Computed values

When the (010) surface of GeC5Si2 (Cm) (6.0 Å film) is calculated with HSE06@PBE, the calculated min. direct gap is 1.283 eV.
When CsF6RbTi(11-20) (P3m1) (d_slab = 9.1 Å) is calculated with HSE06, the calculated band-gap energy is 6.53 eV.
When rock-salt ZrN (Fm-3m) is calculated with RPBE, the DOS near EF (about ±0.2 eV) is 0.341 states/eV per atom and the average electron speed at the Fermi level is 10.06 10⁵ m/s.
When S4SnZr (P2/m) is calculated with r2SCAN+D3(BJ), the lowest Γ-point phonon frequency excluding acoustic modes (imaginary reported as negative) is 45.15 cm⁻¹.
We ran PBE on calcite-type GaBO3 (R-3c) and found that its calculated maximum bandgap in the neighbourhood of the Fermi energy is 3.774 eV and its calculated gap between the highest occupied and lowest unoccupied levels is 3.774 eV.
When AlAs3In4P2(100) (I-4m2) (d_slab = 4.2 Å) is calculated with vdW-DF-cx, the calculated min. direct gap is 1.743 eV.
We ran PBEsol on Si substituting for P in TaNbAsP (Imm2) (20% Si) and found that its DOS near EF (about ±0.4 eV) is 0.296 states/eV per atom.
When a neutral vacant gallium site (site 2 of 3) in AlAs2Ga (P1) (24-atom host supercell, chemical potentials taken from the elemental phases) is calculated with PBEsol+D3(BJ) (remark: doubtful: it includes the strain energy of another functional's geometry), the formation energy E_f is 3.26 eV.